Computed values

Bi3As [Cm]
functional: GGA-PBE
average distance from the As site to its 3 nearest neighbors: 2.858 Å